PET-OMat-S (machine-learned potential) run on CdAsP (I212121) finished: cell volume per atom = 25 Å³ per atom
HISS run on TiAg2Al (P4/mmm), on the lattice of TiCu2Al (remark: without LO-TO splitting) finished: maximum zone-center phonon frequency (no LO-TO splitting) = 351 cm-1
r²SCAN run on YTa7O19 (yttrium heptatantalate) (P-6c2, hexagonal), +1.5% equibiaxial strain in (0001) (remark: without LO-TO splitting) finished: maximum zone-center phonon frequency (no LO-TO splitting) = 988 cm-1
HSE run on cotunnite hafnia (Pnma, orthorhombic), under biaxial strain of +3% in the (001) plane, other dimensions fixed finished: theoretical band gap = 5.0 eV; vs measured: unstrained HfO2 (phase not stated): band gap = 5.8 eV (approximate value)
r²SCAN run on KBaP (F-43m, cubic) finished: cell volume per atom = 37 Å³ per atom
HSE06+D3(BJ) run on C10H8Cl2CuI2N2 (P-1), +1.5% uniaxial strain along [100], other dimensions held (remark: doubtful) finished: hole eff. mass (directional harmonic avg.) = 1.565 mₑ
r²SCAN run on Pb4SSe3 (Cmmm, orthorhombic) finished: ρ = 7.922 g/cm3, average nearest-neighbor distance ⟨dNN⟩ = 3.044 angstrom, cell parameter a = 8.667 angstrom, lattice constant b = 12.26 angstrom, c = 4.333 angstrom, average nearest-neighbor distance at the 6-coordinate Pb site = 3.064 angstrom
MS-B86bl run on 2H-niobium diselenide, +4.5% strain along [1-100], no Poisson relaxation finished: density of states N(E) averaged over approximately EF ± 0.2 eV = 0.962 states/eV per atom